Computed values

With LAK on r²SCAN geometries, we obtain for MgZnO2 (Pmc21) with 6.25% of the Mg sites occupied by Ga (1.3×10²¹ cm⁻³) (atomically ordered alloy, neutral dopants on a regular lattice, r2SCAN cell of the dopant-free crystal, SOC off) (remark: not checked against measurements) a Fermi energy measured from the bottom of the conduction band of 1.068 eV.

With TASK on r²SCAN geometries, we obtain for diamond (Fd-3m) with As on 1.56% of the C sites (2.8×10²¹ cm⁻³) (periodic array of neutral dopants, at the undoped r2SCAN lattice, no spin-orbit coupling) (remark: not checked against measurements) a penetration of the Fermi level into the conduction band of the impurity-free host with as many electrons in a uniform positive background of 0.440 eV.

With HSE06 on r²SCAN+rVV10 geometries, we obtain for 2H-WS2 (P63/mmc) with 6.25% of the S atoms replaced by Cl (2.3×10²¹ cm⁻³) (bulk layered crystal, periodic neutral dopants, undoped r2SCAN+rVV10 lattice, site symmetry 3m, no SOC) (remark: not checked against measurements; another form is close in energy, and other methods may prefer it; the sampled k-points may miss some valleys) a penetration of the Fermi level into the conduction band of the impurity-free host with as many electrons in a uniform positive background of 0.277 eV.

With LAK on r²SCAN geometries, we obtain for InGaZnO4 (R3m) with W on 4% of the Ga sites (4.9×10²⁰ cm⁻³) (crystal with Ga and Zn in separate layers, periodic array of neutral dopants, at the undoped r2SCAN lattice, site symmetry 3m, no spin-orbit coupling) (remark: not checked against measurements; another form is close in energy, and other methods may prefer it) a Fermi energy measured from the bottom of the conduction band of 0.751 eV.

With TASK on r²SCAN geometries, we obtain for P6_3mc GaN with a substitutional Zr_Ga concentration of 6.1×10²⁰ cm⁻³ (1.39% of Ga sites) (regularly spaced neutral dopants, constrained to the pristine r2SCAN cell, no SO coupling) (remark: not checked against measurements) a penetration of the Fermi level into the conduction band of the impurity-free host with as many electrons in a uniform positive background of 0.947 eV.

With TASK on r²SCAN geometries, we obtain for sulfur-doped InSb (F-43m) with a dopant concentration of 4.5×10²⁰ atoms/cm³ (3.12% of the antimony replaced) (periodic impurity array (q = 0), undoped r2SCAN+rVV10 latt. params., w/o SOC) (remark: not checked against measurements; the sampled k-points may miss some valleys) a penetration of the Fermi level into the conduction band of the impurity-free host with as many electrons in a uniform positive background of 0.991 eV.

With TASK on r²SCAN geometries, we obtain for cubic SrTiO3 (Pm-3m) containing 6.2×10²⁰ cm⁻³ substitutional Y on Sr sites (3.7% site fraction) (regularly spaced neutral dopants, constrained to the pristine r2SCAN cell, no SO coupling) (remark: not checked against measurements; forms that distort the whole host were lower) a penetration of the Fermi level into the conduction band of the impurity-free host with as many electrons in a uniform positive background of 0.103 eV.

With r2SCAN meta-GGA, we obtain for In2O3 (Ia-3) with Cl on 1.04% of the O sites (4.8×10²⁰ cm⁻³) (periodic array of neutral dopants, at the undoped r2SCAN lattice, no spin-orbit coupling) (remark: not checked against measurements) a penetration of the Fermi level into the conduction band of the impurity-free host with as many electrons in a uniform positive background of 0.846 eV.

With TASK on r²SCAN geometries, we obtain for GaN:Zr (P63mc, [Zr] = 1.2×10²¹ cm⁻³, 2.78% of Ga sites) (regularly spaced neutral dopants, constrained to the pristine r2SCAN cell, no SO coupling) (remark: not checked against measurements) a penetration of the Fermi level into the conduction band of the impurity-free host with as many electrons in a uniform positive background of 1.334 eV.

Calculations on bromine-doped CdTe (F-43m) with a dopant concentration of 4.5×10²⁰ atoms/cm³ (3.12% of the tellurium replaced) (periodic impurity array (q = 0), undoped r2SCAN+rVV10 latt. params., w/o SOC) with LAK on r²SCAN geometries (remark: not checked against measurements) yield a rigid-band EF − E_CBM of the pure host at equal electron concentration of 0.967 eV and a rigid-band density of states at the Fermi level of the undoped host at the same electron concentration of 2e+21 per eV per cm³.

Calculations on AlP (F-43m) with S on 1.56% of the P sites (3.8×10²⁰ cm⁻³) (periodic array of neutral dopants, at the undoped r2SCAN lattice, no spin-orbit coupling) with LAK on r²SCAN geometries (remark: not checked against measurements) yield a Fermi energy measured from the bottom of the conduction band of 0.206 eV.